{"compound": "the reaction MoO2Cl2* → MoO2Cl* + Cl* on Si-terminated tetragonal MoSi2(112) precovered with 4.0 N(CH3)2 per nm²", "system": "1.24 nm² cell", "method": "optB88-vdW//rev-vdW-DF2", "remark": "the same calculation in rev-vdW-DF2 missed its lab check on clean surfaces' barriers; the saddle has no imaginary mode on a rigid slab; the surface itself rearranges", "ΔE_a,app (covered − clean), with gas-phase reference states [eV]": 0.14}
{"compound": "InAs (F-43m) at 6.25% Cl occupancy of the As site (1.1×10²¹ Cl atoms per cm³)", "system": "periodic array of neutral dopants, at the undoped r2SCAN+rVV10 lattice, site symmetry mm2, no spin-orbit coupling", "method": "HSE06 on r2SCAN geometries", "remark": "not checked against measurements; the host is distorted throughout the cell; the conduction band edge is ill-defined", "doping-induced shift of the lowest level of the split conduction band edge [eV]": -1.003, "CB-edge spectral weight in the lowest split level [%]": 21, "energy of the second-lowest split conduction-band-edge level in the doped crystal relative to the undoped edge [eV]": 0.497, "unfolding weight of the second CBM sublevel in order of increasing energy [%]": 55}
{"compound": "amorphous In-Ga-O with In:Ga = 2:1", "system": "In atom (bonded to 4 O at 2.03 to 2.13 Å), quenched sample no. 7, free of defects", "method": "HSE06 on r2SCAN geometries", "remark": "such values missed their lab check, which had only other elements; a learned potential made the glass", "C_Q (e²qQ/h) of ¹¹⁵In [MHz]": -175}
{"compound": "gaseous Ge(SH)2", "system": "name: bis(sulfanyl)germanium", "method": "G0W0@ωB97X-D3(BJ)//ωB97X-D3(BJ)", "remark": "not checked against measurements", "vertical ionization energy from occupied level 8 (counted from the HOMO, degenerate levels as one) [eV]": 22.2, "vertical ionization energy from occupied level 9 (counted from the HOMO, degenerate levels as one) [eV]": 23.3}
{"compound": "C", "space_group": "Fd-3m", "system": "S on C's site next to interstitial H, charge 0, spin 1/2, about Cs symmetry, nucleus: C with 4 C at 1.54 to 1.57 Å, 2.8 Å from the atom with the most spin", "method": "r2SCAN on HSE06 geometries", "∫(ρ↑ − ρ↓) dV over the atom's Voronoi cell [electrons]": 0.010}
{"compound": "WC", "space_group": "P-6m2", "system": "WC prototype, tensile loading in the [0001] direction at fixed hydrostatic pressure P = 4 GPa, other stresses relaxed, stress and strain referenced to equilibrium at P", "method": "r2SCAN", "remark": "past the first instability in r2SCAN", "minimum W–C distance at maximum stress among atoms that are neighbors in the unstrained crystal [Å]": 2.42, "maximum W–C bond length at peak stress (bonds as defined in the unstrained crystal) [Å]": 2.42}
{"compound": "amorphous In-Zn-O with In:Zn = 1:3", "system": "In atom (bonded to 5 O and 1 H; to 6 O without the defect; 2.34 Å from the defect) at an O vacancy holding one H (charge +1; as H on metal; the missing O was bonded to 1 In and 3 Zn; nearest metals Zn at 1.8 Å, Zn at 2.0 Å, In at 2.4 Å, Zn at 2.5 Å and Zn at 3.0 Å)", "method": "HSE06 on r2SCAN geometries", "remark": "such values missed their lab check, which had only other elements; a learned potential made the glass", "C_Q (e²qQ/h) of ¹¹⁵In [MHz]": 191}
{"compound": "ZnO", "system": "silver–fluorine complex (AgZn–FO), charge +1, spin 1/2, about Cs symmetry, nucleus: O with 4 Zn at 1.94 to 2.04 Å, 3.04 Å from the atom with the most spin", "method": "HSE06", "principal component of A(¹⁷O) with the smallest absolute value [MHz]": -7.10, "intermediate-magnitude principal value of the ¹⁷O hyperfine tensor [MHz]": -7.16, "largest-magnitude principal value of the ¹⁷O hyperfine tensor [MHz]": -14.1, "core spin-polarisation contribution to A_iso(¹⁷O) [MHz]": 1.65}
{"compound": "solution-phase oxidation by HO2⁻ of the Si–Si linkage in Si(SiH3)F2–SiH3 (a cluster mimicking silicon, with water as solvent)", "system": "1 further explicit water, etchant at 1 mol/L, an alternative to the lowest path found, multistep oxidation", "method": "r2SCAN-D4/SMD//B3LYP-D4", "remark": "this method missed its lab check; rough, as a constrained structure stands in for a saddle; with so few waters the barrier may be far off", "maximum Gibbs energy rise from the reactants or any minimum to a later transition state at 25 °C [kJ/mol]": 22.9}
{"compound": "amorphous In-Ga oxide (In:Ga = 1:5)", "system": "O atom (bonded to 3 Ga at 1.81 to 1.94 Å) (the higher in coupling of 2 such), defect-free, quenched sample 3", "method": "HSE06 on r2SCAN geometries", "remark": "such values missed their lab check; a learned potential made the glass", "nuclear quadrupole coupling constant C_Q of ¹⁷O [MHz]": 6.55}
{"compound": "reaction Ti(CH3)Cl3(g) + Si2H6(g) → TiSi2(s) + H2(g) + CH4(g) + 3 HCl(g)", "method": "CCSD(T) with measured sublimation enthalpies and rev-vdW-DF2's formation energy of the solid", "enthalpy of reaction at 298 K [eV]": 0.16}
{"compound": "amorphous 1:4:1 indium-gallium-zinc oxide", "system": "O atom (bonded to 2 Ga and 1 Zn; 3.55 Å from the defect) at interstitial H (charge +1; as a hydroxyl; nearest metals Ga at 2.3 Å, Zn at 2.3 Å, Ga at 2.4 Å, Ga at 2.5 Å and In at 2.8 Å)", "method": "r2SCAN", "remark": "not checked against measurements; a learned potential made the glass; without the cell's charged background, about 0.2 eV higher per unit of positive charge; with the core hole its sign may differ", "initial-state O 1s core-level binding energy shift relative to the O average in the defect-free film [eV]": 0.38, "initial-state contribution to the O 1s binding energy shift, referenced to the same atom with no defect present [eV]": 0.12}
{"compound": "a free-standing (010) film of 6 cation layers cut from polar orthorhombic (Pca21) Hf0.5Zr0.5O2", "system": "polar axis c, Hf and Zr in alternate planes, 2×1 cell, bare, doped with 1 Ge for Hf per 53 Å² cell, dopants in the second cation layer", "method": "r2SCAN on r2SCAN+rVV10 geometries", "remark": "not checked against measurements", "Ge dissolution energy from rutile-phase GeO2, with monoclinic HfO2 as by-product [eV per Ge]": -0.176, "vacuum-level offset of the doped film minus that of the undoped film (dopant-side face relative to the opposite face) [eV]": 0.16}
{"compound": "β-Ga2O3", "space_group": "C2/m", "system": "C on O's site next to Li on Ga's site, charge +1, spin 1/2, on the Ga site with 6 O at a mean 2.00 Å and the O site with 4 Ga at a mean 2.01 Å, about Cs symmetry", "method": "r2SCAN on HSE06 geometries", "remark": "this charge is never the stable one", "N↑ − N↓ summed over all C atoms [electrons]": 0.60, "N↑ − N↓ summed over all Ga atoms [electrons]": 0.09, "N↑ − N↓ summed over all Li atoms [electrons]": 0.05, "N↑ − N↓ summed over all O atoms [electrons]": 0.26}
{"compound": "rock salt ZnO with Na on 16.7% of the cation sites and Y on 16.7% of the cation sites", "system": "stress-free, one quasi-random Zn32Na8Y8O48 cell", "method": "PBEsol", "remark": "not checked against measurements", "a-axis lattice constant [Å]": 4.442}
{"compound": "vapor-phase conversion of ZrH2Cl2 and AlH3 into ZrH3Cl and AlH2Cl by exchange of ligands", "method": "r2SCAN-D4//ωB97X-D3(BJ)", "remark": "not checked against measurements", "enthalpy change of the reaction at 298 K [kJ/mol]": 58.3}
{"compound": "bare Mo(110)", "system": "band of the bend of SiH bonded to three Mo (the higher in wavenumber of 2 such; one mode per cell) at the reacting site after the step SiH3(NiPr2) → SiH3* + NiPr2*, 1.1 nm² cell", "method": "rev-vdW-DF2", "remark": "such values missed their lab check in r2SCAN+rVV10; the product may have lower forms", "harmonic vibrational frequency [cm⁻¹]": 630}
{"compound": "NH2O⁻-induced Si–Si bond breaking in water at a SiF2-Si edge position of the H-passivated Si10 cage mimicking Si(100)", "system": "associative pathway, 3 additional explicit waters, etchant concentration 1 mol/L", "method": "PBE0-D3(BJ)/SMD//B3LYP-D4", "remark": "this method missed its lab check", "maximum Gibbs energy rise from the reactants or any minimum to a later transition state at 25 °C [kJ/mol]": 34.4, "common logarithm of the transition-state theory (TST) rate per bond per second in 1 molar etchant at 25 °C": 6.8}
{"compound": "Pca2₁ Hf0.5Zr0.5O2 with 12.5% Ta on cation sites and 6.25% N on anion sites", "system": "zero stress, one Hf14Zr14Ta4O60N4 special quasirandom structure (SQS)", "method": "PBEsol", "tr(ε^S)/3 (static, relative)": 25.7, "κ along the long axis a (static, fixed strain)": 22.8, "constant-strain static dielectric constant, b-axis component": 27.7, "static dielectric constant along the polar c axis at fixed strain": 26.8}
{"compound": "α-cristobalite SiO2(101) with 4.9 single silanols per nm²", "system": "etch step (*O)SiF3 + HCl(g) + H2O(g) → *OH + H2O(g) + SiClF3(g) (HCl breaking the last Si-O back bond, with H2O as the proton's relay; once the site has reacted with 2 HF), 1.63 nm² cell", "method": "r2SCAN+rVV10", "calculated electronic band gap of the thin slab prior to the step, with surface states included [eV]": 6.63, "calculated band gap E_g of the thin slab after reaction (surface states included, any gas-phase product removed) [eV]": 6.52}
{"compound": "YAG (Y3Al5O12)", "space_group": "Ia-3d", "system": "Ba on Y's site", "method": "DD-RSH-CAM", "shortest Ba–O separation, defect charge +1 [Å]": 2.46, "Ba displacement from the ideal lattice site, charge state +1 [Å]": 0.01, "shortest Ba–O separation, defect charge 0 [Å]": 2.47, "Ba displacement from the ideal lattice site, charge state 0 [Å]": 0.03, "shortest Ba–O separation, defect charge -1 [Å]": 2.51, "Ba displacement from the ideal lattice site, charge state -1 [Å]": 0.00}
{"compound": "reaction H2* → 2 H* on Si-terminated NiSi2(111) precovered with 13.0 Ni per nm²", "system": "cell cross-section 1.15 nm^2", "method": "harmonic transition-state theory on rev-vdW-DF2", "remark": "this method missed its lab check on clean surfaces' barriers", "log10 of the forward rate constant in s⁻¹ at 200 °C": 8.2, "log10 of the forward rate constant in s⁻¹ at 300 °C": 9.0, "log10 of the forward rate constant in s⁻¹ at 400 °C": 9.5, "log10(k_rev/s⁻¹) at 300 °C, per site at unit coverages": 11.5, "log10 of the reaction probability per gas-surface collision at 300 °C": -1.0}
{"compound": "hydroxylated m-HfO2(-111) with 2.3 terminal and 2.3 bridging OH groups per nm²", "system": "reaction O-Zr(NMe2)3* + H2O → O-Zr(NMe2)2(OH)* + HNMe2 (co-reactant's ligand exchange; following O-H* + Zr(NMe2)4 → O-Zr(NMe2)3* + HNMe2; the grafted Zr is bonded to two O of the surface), periodic surface cell, 1.31 nm²", "method": "ωB97M-V//r2SCAN+rVV10", "remark": "not checked against measurements", "pre-reaction adsorption energy, negative when bound [eV]": -1.34, "reaction energy from separated reactants to separated products [eV]": -0.71, "reaction energy to the adsorbed product state, referenced to the separated reactants, before desorption [eV]": -1.24, "desorption energy of the gaseous product [eV]": 0.53}
{"compound": "atomic N adsorbed on Ge(110), with one H on each top Ge atom", "system": "coverage 0.74 per nm²", "method": "rev-vdW-DF2//r2SCAN+rVV10", "remark": "not checked against measurements; at best metastable, as a reacted form is lower in r2SCAN+rVV10; a bond of the surface opens", "adsorption energy (negative if bound) [eV]": -3.22, "adsorption energy referenced to half a gas-phase N2 molecule [eV]": 1.94}